| crystal | space group | functional | remark | energy of mixing from Lu2GaAlO6 and Sc2GaAlO6 in the R3 structure [meV/atom] |
|---|---|---|---|---|
| LuScGaAlO<sub>6</sub> | R3 | r²SCAN | doubtful: the cell and its end members may not have kept one structure | 4.419 |